Simulation summary

Compound & Symmetry & Theory & Result \\
\hline
AuCaGaY & P4mm & r2SCAN & imaginary part of the dielectric constant due to interband transitions at 0.5 eV 67; imaginary part of the dielectric constant due to interband transitions at 0.75 eV 62; imaginary part of the dielectric constant due to interband transitions at 1 eV 46; imaginary part of the dielectric constant due to interband transitions at 1.25 eV 33; imaginary part of the dielectric constant due to interband transitions at 1.5 eV 19; imaginary part of the dielectric constant due to interband transitions at 2 eV 13 \\
LaMgSn6 & P4/mmm & r2SCAN & ΔH$_{f}$ -0.2 eV per atom \\
BrGeI$_{2}$Tl & I4cm & r2SCAN+rVV10 & nearest-neighbour bond length d(Ge–Br) 2.49 angstrom; nearest-neighbour bond length d(Ge–I) 2.95 angstrom; nearest-neighbour bond length d(Tl–I) 3.55 angstrom \\
BiLaSr & P4/nmm & r2SCAN+rVV10 & closest La–La contact distance 3.41 angstrom; nearest-neighbour bond length d(Sr–Bi) 3.47 angstrom \\
Cr$_{2}$NbO$_{24}$P$_{6}$V$_{3}$ & P1 & r2SCAN+U & elastic stiffness C45 -0.2 GPa; elastic stiffness C46 -5.0 GPa; elastic stiffness C56 2.1 GPa \\
Pt$_{2}$SnTl & Pmmn & r2SCAN & imaginary part of the dielectric constant due to interband transitions at 0.5 eV 54; imaginary part of the dielectric constant due to interband transitions at 0.75 eV 23; imaginary part of the dielectric constant due to interband transitions at 1 eV 16; imaginary part of the dielectric constant due to interband transitions at 1.25 eV 17; imaginary part of the dielectric constant due to interband transitions at 1.5 eV 20; imaginary part of the dielectric constant due to interband transitions at 2 eV 15 \\
NbRuTa$_{6}$ & I4/mmm & r2SCAN & nearest-neighbour bond length d(Ta–Nb) 2.79 angstrom; nearest-neighbour bond length d(Ta–Ru) 2.79 angstrom; closest Ta–Ta contact distance 2.83 angstrom \\
Na$_{6}$NpO$_{6}$ & R$\bar{3}$ & r2SCAN & volume 14 A^3/atom \\